Calculated properties

amorphous In-Ga-Zn oxide (In:Ga:Zn = 2:3:1), Ga atom (bonded to 4 O; 3.29 Å from the defect) at interstitial H (charge -1; as H on metal; nearest metals In at 1.7 Å, Zn at 2.7 Å, Zn at 2.9 Å, Ga at 3.3 Å and Ga at 3.8 Å); LAK on r2SCAN geometries (remark: such values missed their lab check; a learned potential made the glass; usually not the lowest form at this charge; includes a lasting rearrangement of the glass); C_Q (e²qQ/h) of ⁷¹Ga 8.6 MHz